DFT results

[DFT (r2SCAN)] Al3GaP6Sc2 in P31m: direction-averaged hole mass m_h (harmonic mean) = 3.412 m0, maximum zone-centre vibrational frequency of the computational cell = 404.0 cm^-1
[PBEsol+D3(BJ)] Ag2Au3Cu in C2/m, +1.5% uniaxial strain along [010]: N(E) within ~0.2 eV of E_F = 0.274 states/eV per atom
[DFT (PBEsol)] Pd3PtNi4Ge2Si2 in I4mm: N(E) within ~0.4 eV of E_F = 0.204 states/eV per atom, modulus of rigidity (Hill average) = 68.15 GPa, Hill-averaged Young's modulus = 183.9 GPa, maximum zone-centre vibrational frequency of the computational cell = 430.0 cm^-1, ΔE_mix vs. P4mm Pt2Ni2GeSi and P4mm Pd2Ni2GeSi = -1.634 meV/atom, Hill-averaged Poisson ratio = 0.349
[DFT (r2SCAN)] K2TiRuO6 in Amm2: E_form = -1.96 eV per atom
[SCAN+rVV10] AlBN2 in P3m1: average volume per atom = 8.2 Å³/atom
[r2SCAN+D4] Cs4AgAuPAs in Cm: direction-averaged hole mass m_h (harmonic mean) = 1.071 m0
[DFT (PBEsol)] Ca2CsKSb2 in P4mm: computed E_g (direct) = 1.445 eV
[BEEF-vdW] MgZnSeTe in R3m: E_form = -0.85 eV per atom